Q: What does HSE06 on r2SCAN geometries give for MgZnO2 (Pmc21) with 6.25% of the Mg sites occupied by In (1.3×10²¹ cm⁻³) (neutral dopants arranged periodically in an ordered alloy, fixed undoped r2SCAN cell, without spin-orbit interaction) (remark: this method missed its lab check)?
A: The optical effective mass along a (undoped host with as many electrons in rigid bands) is 0.480 m_e, the optical effective mass along b (undoped host with as many electrons in rigid bands) is 0.496 m_e and the optical effective mass along c (undoped host with as many electrons in rigid bands) is 0.488 m_e.

Task: estimate the TASK on r2SCAN geometries result for MgZnO2 (Pmc21) with 6.25% of the Zn sites occupied by Ta (1.3×10²¹ cm⁻³) (ordered alloy, periodic neutral dopants, undoped r2SCAN lattice, site symmetry m, no SOC) (remark: the same calculation in HSE06 missed its lab check; another form is close in energy, and other methods may prefer it; dopant states pin the Fermi level, so the carrier count is an estimate).
Answer: optical effective mass along a (undoped host with as many electrons in rigid bands) 0.432 m_e, optical effective mass along b (undoped host with as many electrons in rigid bands) 0.459 m_e and optical effective mass along c (undoped host with as many electrons in rigid bands) 0.445 m_e

Q: What does TASK on r2SCAN geometries give for MgZnO2 (Pmc21) with 12.5% of the Zn sites occupied by Ga (2.6×10²¹ cm⁻³) (neutral dopants arranged periodically in an ordered alloy, fixed undoped r2SCAN cell, without spin-orbit interaction) (remark: the same calculation in HSE06 missed its lab check)?
A: The optical effective mass along a (undoped host with as many electrons in rigid bands) is 0.585 m_e, the optical effective mass along b (undoped host with as many electrons in rigid bands) is 0.621 m_e and the optical effective mass along c (undoped host with as many electrons in rigid bands) is 0.593 m_e.